Simulation summary

crystal & space group & theory & calculated E$_g$ [eV] \\
\hline
TaRhSn & F-43m & PBEsol0 & 2.36 \\
Ba$_2$CaSe$_3$ & P-3m1 & AM05 & 1.89 \\